Calculated properties

crystal  space group  system  method  remark  result
Ti4Mn5FeSi2  #10  -  r2SCAN meta-GGA  the magnetic order is undecided  largest atomic moment 2.50 μB; magnetisation 0.65 T; size of the spin polarisation at Fermi level 15 %
CsRbKAuPb3Sn  P21/m  (100) surface  r2SCAN+rVV10  -  surface energy 0.29 J/m²
FeCuAsI  #129  -  r2SCAN+rVV10  -  density 6.42 g/cm³; energy above competing phases 176 meV/atom; cohesive energy 3.41 eV/atom; states at Fermi level 0.32 per eV per atom
BaAuInO4  #81  -  r2SCAN meta-GGA  -  theoretical least direct gap 1.97 eV
ScIn2N3  #139  -  r2SCAN meta-GGA  -  net moment 0.00 μB per atom
NiC  P-3m1  -  r2SCAN+rVV10  -  volume 10.1 Å³ per atom
Sb2TeSe2  #166  -  G0W0 with spin-orbit coupling  -  theoretical band gap 0.14 eV
Li5Mg3GeN5  #1  -  G0W0 from r2SCAN  -  theoretical excess of the least direct gap over the band gap by G0W0, before the exciton 0.00 eV
Si8B12P  #2  NSP calculation  r2SCAN meta-GGA  -  energy of formation -0.06 eV per atom
MgZn3O4  #221  -  the RPA on the bulk modulus (on r2SCAN's orbitals)  -  bulk modulus by the RPA 185 GPa
La2TiWS6  P21  -  r2SCAN+rVV10  -  largest atomic moment 0.77 μB; magnetisation 0.00 T; lead of parallel spins over the best other order -81 meV per magnetic atom
Au4S  P-1  -  r2SCAN+rVV10  -  energy of formation 0.00 eV per atom